We ran r2SCAN on tetragonal intermetallic CuRh2Pt (I4/mmm) and found that its resistivity from phonons at 300 K (in the basal plane) is 10.13 μΩ cm, its resistivity from phonons at 300 K (along c) is 27.30 μΩ cm, its electron-phonon coupling constant λ is 0.234 and its electrons' mean free path at 300 K is 9.323 nm. When tetragonal intermetallic ScZr3Al2 (P-4m2) is calculated with r2SCAN, the resistivity from phonons at 300 K (in the basal plane) is 50.25 μΩ cm, the resistivity from phonons at 300 K (along c) is 75.00 μΩ cm, the electron-phonon coupling constant λ is 0.414 and the electrons' mean free path at 300 K is 3.956 nm. When rhombohedral intermetallic Ta2PtAl3 (R-3m) (lattice fixed to that of Ta2CoAl3) is calculated with r2SCAN, the resistivity from phonons at 300 K (in the basal plane) is 16.61 μΩ cm, the resistivity from phonons at 300 K (along c) is 11.97 μΩ cm, the electron-phonon coupling constant λ is 0.213 and the electrons' mean free path at 300 K is 11.19 nm. We ran PBEsol on Hf3TiN4 (P4/mmm) and found that its resistivity from phonons at 300 K (in the basal plane) is 18.32 μΩ cm, its resistivity from phonons at 300 K (along c) is 19.18 μΩ cm, its electron-phonon coupling constant λ is 0.901 and its electrons' mean free path at 300 K is 4.201 nm. When tetragonal intermetallic PtRuCuAl (P42/mmc) (lattice fixed to that of PtAgCuAl) is calculated with PBEsol, the resistivity from phonons at 300 K (in the basal plane) is 49.34 μΩ cm, the resistivity from phonons at 300 K (along c) is 54.37 μΩ cm, the electron-phonon coupling constant λ is 0.671 and the electrons' mean free path at 300 K is 1.896 nm. When hexagonal intermetallic Mg5Li (P-62m) (lattice fixed to that of Mg5Zn) is calculated with r2SCAN, the resistivity from phonons at 300 K (in the basal plane) is 5.803 μΩ cm, the resistivity from phonons at 300 K (along c) is 4.853 μΩ cm, the electron-phonon coupling constant λ is 0.202 and the electrons' mean free path at 300 K is 26.32 nm. When tetragonal intermetallic Zr2TiCu (P4/mmm) is calculated with r2SCAN, the resistivity from phonons at 300 K (in the basal plane) is 35.78 μΩ cm, the resistivity from phonons at 300 K (along c) is 68.53 μΩ cm, the electron-phonon coupling constant λ is 0.427 and the electrons' mean free path at 300 K is 4.140 nm. When Ta2NbMoC3 (R3m) is calculated with r2SCAN, the resistivity from phonons at 300 K (in the basal plane) is 59.70 μΩ cm, the resistivity from phonons at 300 K (along c) is 91.49 μΩ cm, the electron-phonon coupling constant λ is 0.645 and the electrons' mean free path at 300 K is 2.584 nm.